First-principles data

[HSE] DyAl3C3 (P63/mmc), neutral C vacancy (5-fold site), 42-atom cell, from the pure elements (remark: doubtful: it includes the strain energy of another functional's geometry): formation energy = -5.2 eV